First-principles data

With r2SCAN, we obtain for a (331) slab of PtGe2 (space group Fm-3m) a surface formation energy of 0.76 J/m^2.